DFT results

Task: estimate the MACE-MPA-0 (machine-learned potential) result for La₆GeTe₅ (C2/m).
Answer: bulk modulus K 52 GPa

Task: estimate the DFT (PBEsol) result for a (110)-oriented surface of LiNbFeSn (F4̄3m) (film 4.3 angstroms in thickness).
Answer: workfunction 3.62 eV